Calculated properties

At the DFT (r2SCAN) level, PbAu2F8 [I-4] shows a bulk modulus of 29 GPa.